Task: estimate the DFT-PBEsol result for the Σ9 (114)[1-10] symmetric tilt grain boundary in bcc Mo (pulled along its normal at 0 K with the lateral lattice held, 36-site bicrystal 4.5 Å across at its narrowest with boundaries 14 Å apart, 450 eV cutoff, strain counted from the clean bicrystal's length, tension positive) (remark: not fully relaxed).
Answer: normal stress σn (ε = 14.25%) 20.3 GPa and normal stress σn (ε = 15%) 14.4 GPa